Simulation summary

Q: What does r²SCAN give for a (110) slab of VNiP (vanadium nickel phosphide) [#62] (terminated by P over Ni)?
A: The surface energy σ is 2.02 J m⁻².

Task: estimate the r²SCAN result for a (101) slab of CaRh<sub>2</sub>Si<sub>2</sub> (calcium rhodium silicide) [#139] (terminated by a half layer of Ca over Rh).
Answer: surface energy σ 1.78 J m⁻²

Q: What does r²SCAN give for a (0001) slab of Ca<sub>2</sub>Hf<sub>7</sub>O<sub>16</sub> (calcium hafnium oxide) [#148] (terminated by 3 O over 3 Hf)?
A: The surface energy σ is 1.31 J m⁻².

Task: estimate the r²SCAN result for B20 PdGa(110) surface (terminated by Ga over PdGa).
Answer: surface energy σ 1.32 J m⁻²

Q: What does r²SCAN give for a (010) slab of Hf<sub>3</sub>Fe<sub>2</sub>Si<sub>3</sub> (hafnium iron silicide) [#63] (terminated by 2 Hf over 2 Si)?
A: The surface energy σ is 1.89 J m⁻².

Task: estimate the r²SCAN result for a (112) slab of Ba<sub>5</sub>Si<sub>3</sub> (barium silicide) [#130] (terminated by Ba over Ba and Ba).
Answer: surface energy σ 0.46 J m⁻²

Q: What does r²SCAN give for a (110) slab of Ag<sub>3</sub>Hf<sub>2</sub>F<sub>14</sub> (silver hafnium fluoride) [#2] (terminated by F over Ag)?
A: The surface energy σ is 0.37 J m⁻².

Q: What does r²SCAN+rVV10 give for C<sub>7</sub>H<sub>6</sub>CuMo<sub>2</sub>N<sub>4</sub>O<sub>7</sub>(102) surface [#2] (terminated by O (out of OH) over O, O, H (out of OH) and MoC<sub>3</sub>OH<sub>3</sub>)?
A: The surface energy σ is 0.23 J m⁻².

Q: What does r²SCAN give for a (001) slab of ZnBeSe<sub>2</sub> (zinc beryllium selenide) [#115] (terminated by a half layer of Be over Se)?
A: The surface energy σ is 0.70 J m⁻².

Task: estimate the r²SCAN result for a (100) slab of RuP<sub>3</sub> (ruthenium phosphide) [#2] (terminated by P over 2 P).
Answer: surface energy σ 1.30 J m⁻²

Task: estimate the r²SCAN result for a (101) slab of ThNi<sub>2</sub>Si<sub>2</sub> (thorium nickel silicide) [#139] (terminated by Si over Ni).
Answer: surface energy σ 1.81 J m⁻²

Q: What does r²SCAN give for the (101) surface of Ba(NO3)Cl [Pnma] (ending in 3 O over Ba)?
A: The surface energy σ is 0.37 J m⁻².

Q: What does r²SCAN give for a (100) slab of BiMnSnO<sub>6</sub> (bismuth manganese tin oxide) [#102] (terminated by O over 2 O, BiMnSn, 2 O, O, O and 2 O)?
A: The surface energy σ is 0.96 J m⁻².

Q: What does r²SCAN give for a (011) slab of Ca<sub>3</sub>Cu<sub>2</sub>O<sub>5</sub> (calcium copper oxide) [#71] (terminated by a half layer of O over Cu, O and Ca)?
A: The surface energy σ is 1.19 J m⁻².

Task: estimate the r²SCAN result for the (010) surface of BaUSi2O8 [Cmcm] (ending in O over Ba).
Answer: surface energy σ 0.34 J m⁻²

Q: What does r²SCAN give for a (01-15) slab of AuRhS<sub>2</sub> (gold rhodium sulfide) [#166] (terminated by a half layer of Au over S)?
A: The surface energy σ is 0.87 J m⁻².

Task: estimate the r²SCAN result for perovskite Ti<sub>3</sub>AlC(110) surface (terminated by a half layer of Ti over TiAlC).
Answer: surface energy σ 2.59 J m⁻²

Task: estimate the r²SCAN result for a (0001) slab of NaYbS<sub>2</sub> (sodium ytterbium sulfide) [#166] (terminated by a half layer of Na over S).
Answer: surface energy σ 0.58 J m⁻²

Q: What does r²SCAN give for a (100) slab of Y-Sc compound YSc<sub>2</sub> [#12] (terminated by Y over Sc)?
A: The surface energy σ is 1.20 J m⁻².

Q: What does r²SCAN give for RuSbAs(010) surface [#31] (terminated by Sb over Ru)?
A: The surface energy σ is 1.21 J m⁻².

Task: estimate the r²SCAN result for a (01-12) slab of Ti<sub>3</sub>MoC<sub>4</sub> (titanium molybdenum carbide) [#166] (terminated by a half layer of C over a half layer of Ti, a half layer of C and TiMo).
Answer: surface energy σ 2.83 J m⁻²

Q: What does r²SCAN give for a (110) slab of Pt-Ga compound Pt<sub>3</sub>Ga [#140] (terminated by a half layer of Pt over Pt)?
A: The surface energy σ is 2.06 J m⁻².

Task: estimate the r²SCAN result for the (101) surface of MnFe4B2P [I4/mcm] (ending in half a plane of P over Fe).
Answer: surface energy σ 2.38 J m⁻²

Task: estimate the r²SCAN+rVV10 result for HgGaSbTe(11-20) surface [#160] (terminated by HgGaSbTe over HgGaSbTe).
Answer: surface energy σ 0.41 J m⁻²

Task: estimate the r²SCAN result for the (01-12) surface of GaAlF6 [R-3] (ending in F over 2 F).
Answer: surface energy σ 0.95 J m⁻²

Q: What does r²SCAN give for a (010) slab of ZnVO<sub>3</sub> (zinc vanadium oxide) [#2] (terminated by O over VO)?
A: The surface energy σ is 0.89 J m⁻².

Task: estimate the r²SCAN result for the (120) surface of perovskite MnVO3 [Pnma] (ending in O (out of MnO2) over O, MnO (out of MnO2) and 2 V).
Answer: surface energy σ 0.82 J m⁻²

Q: What does r²SCAN give for a (110) slab of Ba<sub>3</sub>Bi<sub>2</sub>O<sub>7</sub> (barium bismuth oxide) [#139] (terminated by a half layer of O over Ba<sub>3</sub>Bi<sub>2</sub>O<sub>3</sub>)?
A: The surface energy σ is 0.50 J m⁻².

Q: What does r²SCAN give for Si<sub>2</sub>BP(101) surface [#122] (terminated by a half layer of Si over P)?
A: The surface energy σ is 1.81 J m⁻².

Q: What does r²SCAN+rVV10 give for LiHSO<sub>4</sub>(100) surface [#14] (terminated by H over O and S)?
A: The surface energy σ is 0.30 J m⁻².

Task: estimate the r²SCAN result for a (015) slab of Fe-Ni compound Fe<sub>3</sub>Ni<sub>2</sub> [#71] (terminated by Fe<sub>3</sub>Ni<sub>2</sub> over Fe<sub>3</sub>Ni<sub>2</sub>).
Answer: surface energy σ 2.21 J m⁻²

Task: estimate the r²SCAN result for a (001) slab of GdCuAs<sub>2</sub> (gadolinium copper arsenide) [#129] (terminated by a half layer of As over Gd).
Answer: surface energy σ 1.08 J m⁻²